Simulation summary

At the GGA-PBE level, W3Ru3Al2Si (P-6) shows a density of states within about 0.4 eV of the Fermi energy of 0.767 states/eV per atom.
At the RPBE level, TiTaO4 (Cmmm, no. 65) (remark: doubtful) shows a density of states within about 0.4 eV of the Fermi energy of 0.477 states/eV per atom and a degree of spin polarisation around EF of 62.64 %.
At the PBE+D3(BJ) level, niobium substituting for hafnium (Nb_Hf) (next to 4 Se and 2 Te) in Hf2TeSe3 (P-3m1, no. 164) (doped with 12.5% niobium) shows a density of states within about 0.4 eV of the Fermi energy of 0.258 states/eV per atom.
According to GGA-PBE, a neutral hydrogen interstitial (H_i) in InN (I4/mmm, no. 139) ((001)-oriented, in-plane biaxial strain of -0.75%, supercell size 32 atoms) has a density of states within about 0.4 eV of the Fermi energy of 0.054 states/eV per atom.
At the WC level, Ga3AsSb2 (P3m1, no. 156) (remark: doubtful) shows a density of states within about 0.4 eV of the Fermi energy of 0.044 states/eV per atom.
According to r2SCAN+rVV10+SOC, Hf2SSe2Te (P3m1, no. 156) (remark: doubtful) has a density of states within about 0.4 eV of the Fermi energy of 0.128 states/eV per atom.
At the SCAN level, VTaO4 (F222, no. 22) shows a density of states within about 0.4 eV of the Fermi energy of 0.194 states/eV per atom, a degree of spin polarisation around EF of 95.77 % and a highest spin magnetic moment among all atomic sites of 1.860 Bohr magnetons.
At the vdW-DF2 level, a neutral vacant selenium site (Va_Se) (site 3 of 4) in NbMo3Se8 (Pmm2, no. 25) (simulation box of 24 atoms) shows a density of states within about 0.4 eV of the Fermi energy of 0.417 states/eV per atom.
At the GGA-PBE level, Li2Fe2CS (P4mm, no. 99) (remark: doubtful) shows a density of states within about 0.4 eV of the Fermi energy of 0.472 states/eV per atom.
According to GFN1-xTB (tight binding), a neutral vacant sulfur site (Va_S) in TiMoSSe3 (P3m1, no. 156) (simulation box of 24 atoms) (remark: doubtful: it relaxed to a cell whose proportions differ from the given one's by over 8%) has a density of states within about 0.4 eV of the Fermi energy of 0.592 states/eV per atom.
At the DFT-LDA level, Nb substituting for Mo in MoSi2 (Fmmm) (under +0.75% of biaxial strain in the (110) plane, 1 in 9) shows a density of states within about 0.4 eV of the Fermi energy of 0.184 states/eV per atom.
At the GGA-PBEsol level, Ti2AlGaO6 (R3) shows a density of states within about 0.4 eV of the Fermi energy of 0.507 states/eV per atom, a degree of spin polarisation around EF of 92.74 %, a highest spin magnetic moment among all atomic sites of 0.669 Bohr magnetons and a mixing energy relative to AlGa3O6 and Ti3AlO6 in the R3 structure of 88.11 meV per atom.
According to DFT-LDA, carbon substituting for nitrogen (C_N) (next to 2 Nb and 4 Ta) in TaNbN2 (Pmm2, no. 25) (1/16 substitution) (remark: doubtful) has a density of states within about 0.4 eV of the Fermi energy of 0.176 states/eV per atom.
At the GGA-PBEsol level, zirconium substituting for titanium (Zr_Ti) in TiGeSi (Fdd2, no. 43) (doped with 25% zirconium) shows a density of states within about 0.4 eV of the Fermi energy of 0.348 states/eV per atom.
At the PBEsol+D3(BJ) level, bismuth substituting for germanium (Bi_Ge) (next to 3 Ge and 1 Si) in Ge3Si2C (P3m1, no. 156) (1/12 substitution) shows a density of states within about 0.4 eV of the Fermi energy of 0.177 states/eV per atom.
At the GGA-PBEsol level, arsenic substituting for germanium (As_Ge) in Si4C3Ge (Amm2, no. 38) (1/4 substitution) shows a density of states within about 0.4 eV of the Fermi energy of 0.108 states/eV per atom.
According to GGA-PBEsol, oxygen substituting for carbon (O_C) in NbMo2CN2 (P-6m2, no. 187) (1/4 substitution) has a density of states within about 0.4 eV of the Fermi energy of 0.407 states/eV per atom.
According to DFT-LDA, zinc substituting for aluminum (Zn_Al) (11-fold site) in Cu2Al3 (P-3m1, no. 164) ((0001)-oriented, in-plane biaxial strain of +1.6%, 1 of 27 sites doped) has a density of states within about 0.4 eV of the Fermi energy of 0.284 states/eV per atom.
According to r²SCAN, SnWS2Te2 (P3m1, no. 156) has a density of states within about 0.4 eV of the Fermi energy of 0.376 states/eV per atom.
At the r2SCAN+SOC level, P substituting for Se in NbMoS2Se2 (P-6m2) (1 in 8) shows a density of states within about 0.4 eV of the Fermi energy of 0.371 states/eV per atom.
At the GGA-PBEsol level, Al7Mo (Pm-3, no. 200) shows a density of states within about 0.4 eV of the Fermi energy of 0.304 states/eV per atom.
At the DFT-LDA level, a neutral vacant titanium site (Va_Ti) in ZrTi4N5 (I4/m, no. 87) (simulation box of 30 atoms) shows a density of states within about 0.4 eV of the Fermi energy of 0.330 states/eV per atom.
According to GGA-PBEsol, molybdenum substituting for niobium (Mo_Nb) in Ta4NbN5 (P-6m2, no. 187) (1/4 substitution) has a density of states within about 0.4 eV of the Fermi energy of 0.073 states/eV per atom.
According to GGA-PBE, Ga2ScInN4 (Pmmm) has a density of states within about 0.4 eV of the Fermi energy of 0.063 states/eV per atom.